First-principles data

formula  symmetry  functional  result
La2HgC2  #15  r2SCAN  real part of the dielectric constant at a wavelength of 633 nm -5.1; imaginary part of the dielectric function at 633 nm 11
Sr2InIrO6  #12  HSE06  computed electronic band gap 1.39 eV
GdRu3B2  #191  r2SCAN  mean Bader charge on gadolinium atoms 1.51 e; mean Bader charge on ruthenium atoms -0.30 e; mean Bader charge on boron atoms -0.31 e
ZrSe2Br2  #2  r2SCAN+rVV10  hole DOS mass m_dh 3.3 mₑ; N_v at 300 K 1.5e+20 cm^-3; energy separation ΔE to the next valence band 0.40 eV